First-principles data

* an As dangling bond (backed by two Ga and one Al) with added Cl near the interface of Al2O3 on As-terminated GaAs(001), 1.0 Å into the GaAs from interface 2, the lower As-terminated (001) face of GaAs against Al2O3: DFT-HSE06 (remark: one site in one model; the passivant also bonds to other atoms) net spin moment (charge state 0) 0.00 μB, length of the Cl atom's shortest bond, to As (charge state 0) 2.270 Å, intrinsic atomic orbital (IAO) charge of the Cl atom (charge state 0) -0.11 e
* Al3Cu2 (P-3m1): DFT-r2SCAN (remark: not checked against measurements) bulk ballistic conductance per area at 300 K (along [11-20]) 0.547 ×10¹⁵ S/m²
* reaction MoH2(EtCp)2* → MoH2(cyclo[C(CHCH3)CHCHCHCH])(EtCp)* + H* on Mo(110): rev-vdW-DF2 (remark: this method missed its lab check; an adsorbate's ring lies on the surface, and has nearly left its metal; it probably has a faster way to split) activation barrier from the adsorbed reactant 0.30 eV
* ZrO2/SiO2 (IL)/Si(001), added O atom (bonded to 3 Zr at 2.03 to 2.30 Å; 3.2 Å into the amorphous ZrO2 from the SiO2/ZrO2 interface nearest the channel's lower face) at interstitial O (charge -2; 3.2 Å into the amorphous ZrO2 from the SiO2/ZrO2 interface nearest the channel's lower face) in a stack: r2SCAN ΔSCF on HSE06 geometries (remark: atoms' shifts narrowly missed their lab check; one small model of the interface; includes a wider rearrangement of the stack; includes this model's interface dipole) core-level O 1s binding-energy shift (relative to the mean line inside the amorphous SiO2 on the channel's upper face without the defect) -2.04 eV
* OH-terminated α-cristobalite SiO2(101) with 4.9 single Si-OH groups per nm², band of the bend of OH bonded to Si (mixed with the Si-O stretch of OH bonded to Si; motion of the slab's own bonds; the lower in wavenumber of 2 such; one mode per cell) at the reacting site before the step O-SiMe3* + SiCl4 → O-SiCl3* + SiMe3Cl (earlier: SiMe3(NMe2) binds at O-H and loses NMe2 as HNMe2), computational cell 1.6 nm² in area: HSE06-D3(BJ) (remark: not checked against measurements) infrared intensity (per cell, field normal to the surface) 0.7 km/mol
* wurtzite-structure Al0.67Sc0.33N containing 8.33 at.% calcium and 8.33 at.% hafnium relative to total cations, zero stress, one Al24Sc16Hf4Ca4N48 SQS supercell, best unconstrained minimum-energy path found for switching 48 f.u.: r2SCAN+rVV10 volume per cation site (at the transition state) 24.07 Å³, c/a ratio (at the transition state) 1.329, calculated band gap (at the transition state) 1.81 eV
* hydroxylated m-HfO2(001) with 7.6 bridging OH/nm², band of the O-H stretch of OH bonded to two Hf (one mode per cell) at the reacting site before the step O-H* + O-MoO2Cl* → (O)2MoO2* + HCl (earlier: MoO2Cl2 binds at O-H and loses Cl as HCl), computational cell 1.1 nm² in area: DFT-PBEsol (remark: not checked against measurements) infrared intensity (per cell, field normal to the surface) 32 km/mol
* Mo2C (dimolybdenum carbide) (Pbcn), vacancy-assisted chromium migration, on the Mo site, paired with a V_Mo, axes a < c < b: RPBE on r2SCAN geometries (remark: the same calculation in r2SCAN missed its lab check) activation energy of diffusion at a fixed vacancy concentration 2.46 eV
* perovskite SrTiO3 with 4 Ba for Sr in 8 formula units, one quasi-random cell, (111) film at -2% biaxial strain, space group Cc, pseudocubic axes a ≤ b ≤ c: r2SCAN+rVV10 (remark: this method missed its lab check; functionals disagree on whether it's polar; for one orientation of the dopants; the cell is polar, so this may be a frozen ferroelectric's response; r2SCAN+rVV10 missed a lab check of how strain shifts anatase's soft mode; omits the quantum motion that keeps real SrTiO3 non-polar) soft-mode frequency along a 135 cm-1, soft-mode frequency along b 135 cm-1, soft-mode frequency along c 100 cm-1, soft-mode share of the ionic permittivity along a 0.13, soft-mode share of the ionic permittivity along b 0.13, soft-mode share of the ionic permittivity along c 0.18
* amorphous phase of In-Ga-Zn-O with 1:3:6 cation stoichiometry, O atom (bonded to 2 Ga and 2 Zn; 3.70 Å from the defect) at an O vacancy (charge +2; the missing O was bonded to 1 Ga and 3 Zn; nearest metals Zn at 2.0 Å, Zn at 2.5 Å, Zn at 2.8 Å, Zn at 2.8 Å and Ga at 3.0 Å): DFT-r2SCAN (remark: such values missed their lab check; a learned potential made the glass; includes a lasting rearrangement of the glass) quadrupole coupling C_Q of ¹⁷O 1.06 MHz, field-gradient asymmetry η 0.79
* F interstitial at the coincidence-lattice interface between Al3Sc(111) and N-terminated wurtzite AlN(000-1), 1.16 nm² of interface per solute atom, surface cell ratio 4:13, relative rotation 13.9°, residual AlN strain 3.2% / 3.2%: DFT-r2SCAN (remark: this method missed its lab check; an idealized interface, with no sites tried inside the AlN; the conductor would break within itself first; the fracture surfaces are metastable) Rice-Wang change in the work of separation per solute atom (negative if embrittling) (solute on the Al3Sc fracture surface) -0.95 eV, change in the work of separation per area (solute on the Al3Sc fracture surface) -0.13 J/m²
* gaseous TiCl3(hmds), name: (bis(trimethylsilyl)amido)trichlorotitanium: ωB97M-V//ωB97X-D3(BJ) (remark: not checked against measurements) vertical ionization energy 9.52 eV, adiabatic ionization energy 8.89 eV, vertical electron affinity 1.83 eV, adiabatic electron affinity 2.61 eV, anion vertical detachment energy 3.19 eV
* aqueous cleavage of the Si-Si bond of Si(OH)3-SiH2CH3 (a cluster model of carbon-doped silicon) by water, microsolvated by 3 additional waters, in pure water, associative channel: PBE0-D3(BJ)/SMD//B3LYP-D4 (remark: this method missed its lab check; the change with temperature is unreliable) log10 of the Eyring rate per bond in s⁻¹ (80 °C, in pure water) -6.4, log10 of the Eyring rate per bond in s⁻¹ (160 °C, in pure water) -4.5
* indium gallium oxide (amorphous, 1 In per 1 Ga), O vacancy holding two H (charge +2): DFT-r2SCAN (remark: not checked against measurements; a learned potential made the glass; without the cell's charged background, about 0.2 eV higher per unit of positive charge; with the core hole its sign may differ; some sites aren't minima in HSE06) initial-state O 1s binding-energy shift (averaged over the O other than a hydroxyl's within 4 Å of the defect, relative to the same atoms without it, mean over 8 sites) 0.18 eV, initial-state O 1s binding-energy shift (averaged over the O other than a hydroxyl's within 4 Å of the defect, relative to the same atoms without it, lowest of 8 sites) 0.13 eV, initial-state O 1s binding-energy shift (averaged over the O other than a hydroxyl's within 4 Å of the defect, relative to the same atoms without it, highest of 8 sites) 0.29 eV
* a shorted capacitor of polar (Pca21) Hf0.5Zr0.5O2 (001) between N-ended TiN(111) electrodes, 8 cation planes thick, ordered alloy, rock-salt TiN strained to fit the film, abrupt single-domain model, polarization counted from cubic fluorite, with 1/2 O added and 1/2 H added for each outermost cation at its top interface, polarized away from the top interface, planes counted from the interface that the polarization points away from: r2SCAN+rVV10 (remark: not checked against measurements; an electrode reconstructed) density of states at the Fermi level in cation plane 1 9.2e-05 per eV per cation, density of states at the Fermi level in cation plane 2 6e-06 per eV per cation, density of states at the Fermi level in cation plane 3 4.5e-07 per eV per cation, density of states at the Fermi level in cation plane 4 5.6e-07 per eV per cation, density of states at the Fermi level in cation plane 5 3.9e-06 per eV per cation, density of states at the Fermi level in cation plane 6 2.8e-05 per eV per cation
* interstitial H atom near the interface of a GeO2 layer on Ge(111), within amorphous GeO2, 5.8 Å off interface 1, attached to 1 O in charge state q = +1, to 1 O in charge state q = -1: DFT-HSE06 (remark: one site in one model; the H stays a proton, with its electrons on the stack's own atoms) net spin moment (charge state 0) 1 μB, length of the H atom's shortest bond, to O (charge state 0) 0.974 Å, intrinsic atomic orbital (IAO) charge of the H atom (charge state 0) 0.40 e, largest Hirshfeld spin of one atom, on Ge (charge state 0) 0.51 μB
* HfZrO4 (HZO) (Pc), complex formed by a lanthanum atom occupying a hafnium lattice site and an aluminum atom occupying a hafnium lattice site, polar orthorhombic phase, Hf and Zr in alternate (001) planes, charge -1, spin 1/2, about C1 symmetry, nucleus: Al with 6 O at 1.88 to 2.02 Å, part of the defect, 1.88 Å from the atom with the most spin: PBEsol on HSE06 geometries (remark: this charge is never the stable one; the isotropic part lacks core polarization) isotropic ²⁷Al hyperfine coupling a -23.9 MHz, axial ²⁷Al hyperfine coupling b (A∥ = a + 2b) 0.88 MHz
* cyclo[C(CH3)(SiH)CHCHCHCH]* dissociating to (MeCp)* + SiH* on the silicon-terminated ZrSi2(021) surface (axes c < a < b): optB88-vdW//rev-vdW-DF2 (remark: not checked against measurements) reaction energy (each species adsorbed separately) -0.67 eV
* ZnMgSe2 (P-4m2), gold at an interstitial site, atomically ordered alloy: DD-RSH-CAM (remark: a lower state may be missing; a charge may not be stable; this method missed its lab check on levels) zero phonon line (hole capture at charge 0) 2.98 eV, relaxation energy (hole capture at charge 0) 0.50 eV, emission peak if radiative (hole capture at charge 0) 2.48 eV, emission width at 300 K (hole capture at charge 0) 0.39 eV
* a-In2O3, O atom (bonded to 3 In; 3.80 Å from the defect) at an O vacancy (charge +2; the missing O was bonded to 4 In; nearest metals In at 2.2 Å, In at 2.6 Å, In at 2.7 Å, In at 2.8 Å and In at 3.6 Å): HSE06 on r2SCAN geometries (remark: such values missed their lab check; a learned potential made the glass; includes a lasting rearrangement of the glass; the sign means little, as η is near 1) quadrupole coupling C_Q of ¹⁷O 4.41 MHz
* reactant complex of the gas-phase ligand exchange BHCl2 + BH3 → BH2Cl + BH2Cl, singlet state: r2SCAN-D4//ωB97X-D3(BJ) (remark: not checked against measurements) enthalpy at 298 K relative to the separated reactants -114.3 kJ/mol
* reaction [Ge(C2H3O2)(OH)4]⁻ + C2H4O2 ⇌ [Ge(C2H3O2)2(OH)3]⁻ + H2O in aqueous solution, ligand, in any protonation state: acetate: DLPNO-CCSD(T)/CBS//B3LYP-D4 plus ωB97M-V/SMD solvation with no outer waters (remark: not checked against measurements, and ωB97M-V/SMD's mean absolute error on binding constants is 9.3 log units) log10 of the equilibrium constant at 25 °C -0.4
* amorphous phase of In-Ga-Zn-O with 3:2:1 cation stoichiometry, In atom (bonded to 5 O; 3.75 Å from the defect) at an O vacancy holding one H (charge +1; as H on metal; the missing O was bonded to 4 In; nearest metals In at 2.0 Å, In at 2.2 Å, In at 2.2 Å, In at 2.3 Å and Ga at 3.3 Å): DFT-r2SCAN (remark: such values missed their lab check, which had only other elements; a learned potential made the glass) quadrupole coupling C_Q of ¹¹⁵In 253 MHz, field-gradient asymmetry η 0.70
* 4H-SiC (P63mc), Cl on C's site next to vanadium (V, which isn't a vacancy) on Si's site, 4H polytype, charge +2, spin 1, on the quasi-cubic site of C and the quasi-cubic site of Si, about C3v symmetry, nucleus: Cl with 3 Si at 2.29 Å and 1 V at 2.35 Å, part of the defect, 2.35 Å from the atom with the most spin: PBEsol on HSE06 geometries (remark: the isotropic part lacks core polarization; in a test radical the isotropic part was over 25% off the all-electron value) isotropic ³⁵Cl hyperfine coupling a -7.36 MHz, axial ³⁵Cl hyperfine coupling b (A∥ = a + 2b) -0.58 MHz